Calculated properties

r2SCAN predicts that V4Ru3Pt2 (C2/m) has a plasma frequency of 3.91 eV, a rms Fermi velocity of 3.36 ×10⁵ m/s, a resistivity times mean free path of 11.8 ×10⁻¹⁶ Ω m², a lowest plasma frequency of 3.56 eV, a highest plasma frequency of 4.36 eV and a resistivity times mean free path along best axis of 9.53 ×10⁻¹⁶ Ω m².
r²SCAN+rVV10 predicts that ThHTeI (R3m) has an electrons per atom (filled shells, Th 6d) of 2.5, an electrons per atom (filled shells, Th 5f) of 0.6, a band centre from the valence band top (filled shells, Th 5f) of -1.35 eV, an electrons per atom (filled shells, H 1s) of 1.1, a band centre from the valence band top (filled shells, H 1s) of -3.40 eV and an electrons per atom (filled shells, Te 5s) of 1.7.
r2SCAN predicts that YMgPd2In4 (Amm2) has a resistivity times mean free path along worst axis of 24.1 ×10⁻¹⁶ Ω m².
r²SCAN shifted to the HSE06 gap gives Ca2ScTaO6 (P21/c) a refractive index at 589 nm (at 53° from c) of 2.03, a refractive index at 589 nm (along b) of 2.05 and a refractive index at 589 nm (at 18° from a) of 2.05.
r2SCAN gives Sn$_6$Au$_4$Sr (I$\bar{4}$2m) a unscreened plasma energy of free electrons of 2.93 eV, a least unscreened plasma energy over polarisations of 2.38 eV, a lowest plasmon of 12.23 eV, a plasmonic quality −ε1/ε2 at 633 nm of 0.46, a sunlight absorbed by an opaque piece of 31 % and a daylight through a 10 nm film of 18 %.
r²SCAN shifted to the HSE06 gap gives Sr3TiGe2O9 (P-3m1) a refractive index at long wavelengths of 2.04, an electronic permittivity of 4.14, a refractive index at 589 nm of 2.08, a birefringence at long wavelengths of 0.001, a birefringence at 589 nm of 0.002 and a Abbe number of 30.
r2SCAN predicts that LaZnAlGe2 (P3m1) has a resistivity times mean free path along worst axis of 97.7 ×10⁻¹⁶ Ω m².
r²SCAN+rVV10 predicts that BiInCoLa$_2$ (P4/mmm) has a states at Fermi level with spin-orbit coupling of 0.46 per eV per atom.
r²SCAN shifted to the HSE06 gap gives TiNp$_3$K$_2$O$_{12}$ (R$\bar{3}$m) a refractive index at 589 nm (across c) of 2.14 and a refractive index at 589 nm (along c) of 2.15.
r2SCAN predicts that In$_5$AgSr$_6$ (Cmmm) has a colour CIELAB (L*) of 81, a colour CIELAB (a*) of 0.00, a colour CIELAB (b*) of 1 and a colour CIELAB (C*) of 1.
r²SCAN+U predicts that PuSr$_2$Cs$_3$O$_6$ (C2/m) has an energy above hull of 0.0 meV/atom and a density of 6.29 g/cm³.
r²SCAN+rVV10 predicts that La$_4$Se$_3$ (R$\bar{3}$m) has a reflectance (450 nm) of 28 %, a reflectance (550 nm) of 25 %, a reflectance (633 nm) of 40 % and a reflectance (650 nm) of 42 %.
r²SCAN+rVV10 shifted to the HSE06 gap gives HgBF$_4$ (C2/m) an onset of direct absorption at 1 per μm of 4.54 eV, a computed onset above band gap of 0.39 eV, an onset of direct absorption at 10 per μm of 4.64 eV, a direct absorption at 589 nm of 0.00 per μm and an efficiency of an ideal solar cell 0.5 μm thick by direct absorption of 0.0 %.
r2SCAN gives FrHS$_2$O$_6$F$_2$ (C2/c) a distance to the next valence band of 0.00 eV.
r²SCAN shifted to the HSE06 gap + spin-orbit coupling predicts that Bi$_5$O$_7$Br (Cmce) has a refractive index at 589 nm (along a) of 2.40, a refractive index at 589 nm (along b) of 2.42 and a refractive index at 589 nm (along c) of 2.38.
r2SCAN predicts that ZnCu$_2$Ca$_5$ (I4/mcm) has a field gradient Vzz (Cu) of -2.38 ×10²¹ V/m², a field gradient's asymmetry (Cu) of 0.30, a quadrupole coupling size (Cu) of 12.7 MHz, a highest NQR line (Cu) of 6.43 MHz, a field gradient Vzz (Zn) of -1.23 ×10²¹ V/m² and a field gradient's asymmetry (Zn) of 0.00.